Within PW6B95-D3(BJ)//ωB97X-D3(BJ), gas-phase ligand exchange between RuF₅ and AlH₃ to form RuHF₄ and AlH₂F (remark: not checked against measurements; part of the path wasn't followed, so the barrier may be higher) is found to have a transition-state enthalpy at 298 K (relative to the separated reactants, quartet path) of -43.0 kJ/mol.

gas-phase ligand exchange between Rh(CH₂CHCH₂)(CO)₂ and BH₃ to form RhH(CO)₂ and BH₂CH₂CHCH₂ was studied in CCSD(T)//ωB97X-D3(BJ) (remark: not checked against measurements; its basis overbinds saddles with such heavy atoms, so the barrier is probably too low), where its singlet TS enthalpy at 298 K with respect to the isolated reactants (step 2 of 2) equals -16.6 kJ mol⁻¹.

gas-phase ligand exchange between CrO₂Cl₂ and BH₃ to form CrH(O)₂Cl and BH₂Cl was studied in PBE0-D3(BJ)//ωB97X-D3(BJ) (remark: not checked against measurements), where its singlet TS enthalpy at 298 K with respect to the isolated reactants (step 2 of 2) equals -46.4 kJ mol⁻¹.

the gas-phase insertion RhCl3 + SiH2 → Rh(SiH2Cl)Cl2 was studied in r²SCAN-D4//ωB97X-D3(BJ) (remark: the same calculation in ωB97M-V missed its lab check on activation energies; a ground state's spin is unsure), where its singlet TS enthalpy at 298 K with respect to the isolated reactants (step 2 of 2) equals -412.4 kJ mol⁻¹.

gas-phase ligand exchange between RhCl(CO)₂ and SiH(CH₃)₃ to form RhH(CO)₂ and SiCl(CH₃)₃ was studied in ωB97M-V//ωB97X-D3(BJ) (remark: not checked against measurements), where its singlet TS enthalpy at 298 K with respect to the isolated reactants (step 1 of 2) equals -98.8 kJ mol⁻¹.

Within r²SCAN-D4//ωB97X-D3(BJ), the gas-phase ligand exchange Ru(dmpd)2 + AlH3 → RuH(dmpd) + AlH2(dmpd) (dmpd: 2,4-dimethylpentadienyl) (remark: not checked against measurements; one step's saddle wasn't found in DFT) is found to have a singlet TS enthalpy at 298 K with respect to the isolated reactants (step 1 of 2) of 11.4 kJ mol⁻¹.

Within ωB97M-V//ωB97X-D3(BJ), the gas-phase ligand exchange Mo(CH2CHCH2)Cp(CO)2 + AlCl3 → MoCpCl(CO)2 + Al(CH2CHCH2)Cl2 (remark: not checked against measurements) is found to have a singlet TS enthalpy at 298 K with respect to the isolated reactants (step 1 of 2) of 22.5 kJ mol⁻¹.

gas-phase ligand exchange between CuCl and AlH(CH₃)₂ to form CuH and Al(CH₃)₂Cl was studied in ωB97M-V//ωB97X-D3(BJ) (remark: not checked against measurements), where its singlet TS enthalpy at 298 K with respect to the isolated reactants (step 1 of 2) equals -128.2 kJ mol⁻¹.

Within ωB97M-V//ωB97X-D3(BJ), gas-phase ligand exchange between TiBr₄ and Zn(C₂H₅)₂ to form Ti(C₂H₅)Br₃ and Zn(C₂H₅)Br (remark: not checked against measurements; part of the path wasn't followed, so the barrier may be higher) is found to have a H(TS) − ΣH(isolated reactants) at 298 K for the singlet path of -1.2 kJ mol⁻¹.

the gas-phase reaction MoO2Br2 + Si(OCH3)(OSiH3)3 → MoO2(CH3O)Br + SiBr(OSiH3)3 (second reactant: a molecular model of a methoxy group; surface modeled: silica) was studied in PW6B95-D3(BJ)//ωB97X-D3(BJ) (remark: not checked against measurements; part of the path wasn't followed, so the barrier may be higher), where its H(TS) − ΣH(isolated reactants) at 298 K for the singlet path equals 62.3 kJ mol⁻¹.

Within ωB97M-V//ωB97X-D3(BJ), gas-phase SiH₂Cl₂ oxidative addition at the rhodium center of [Rh(acac)(CO)] affording [Rh(SiH₂Cl)(acac)Cl(CO)] (acac: acetylacetonate) (remark: this method missed its lab check on activation energies) is found to have a singlet TS enthalpy at 298 K with respect to the isolated reactants (step 2 of 2) of -84.2 kJ mol⁻¹.

the gas-phase ligand exchange Ni(CH2CHCH2)Cp + AlCl3 → Ni(CH2CHCH2)Cl + AlCpCl2 was studied in PW6B95-D3(BJ)//ωB97X-D3(BJ) (remark: not checked against measurements), where its singlet TS enthalpy at 298 K with respect to the isolated reactants (step 1 of 2) equals -40.6 kJ mol⁻¹.

the gas-phase ligand exchange Rh(cod)Cp + Al(CH3)3 → Rh(CH3)(cod) + Al(CH3)2Cp (cod: 1,5-cyclooctadiene) was studied in r²SCAN-D4//ωB97X-D3(BJ) (remark: not checked against measurements), where its singlet TS enthalpy at 298 K with respect to the isolated reactants (step 1 of 2) equals 52.6 kJ mol⁻¹.

Within PW6B95-D3(BJ)//ωB97X-D3(BJ), the gas-phase silylation PtCl2(CO)2 + SiH2Cl2 → Pt(SiHCl2)Cl(CO)2 + HCl (remark: not checked against measurements; a lower saddle may exist) is found to have a singlet TS enthalpy at 298 K with respect to the isolated reactants (step 2 of 2) of 100.4 kJ mol⁻¹.

the oxidative addition CuCl(g) + SiH₂Cl₂(g) → CuH(SiHCl₂)Cl(g) was studied in r²SCAN-D4//ωB97X-D3(BJ) (remark: the same calculation in ωB97M-V missed its lab check on activation energies; part of the path wasn't followed, so the barrier may be higher), where its transition-state enthalpy at 298 K (relative to the separated reactants, triplet path) equals 178.4 kJ/mol.

the gas-phase ligand exchange Hf(N(CH3)2)4 + BH3 → HfH(N(CH3)2)3 + BH2N(CH3)2 was studied in PW6B95-D3(BJ)//ωB97X-D3(BJ) (remark: not checked against measurements), where its singlet TS enthalpy at 298 K with respect to the isolated reactants (step 2 of 2) equals -119.7 kJ mol⁻¹.